{"compound": "ferrous sulfide (FeS)", "space_group": "P-6m2, no. 187", "system": "under 3 GPa", "method": "GGA-PBEsol", "remark": "not the ground state; doubtful", "lattice constant c [Å]": 2.915}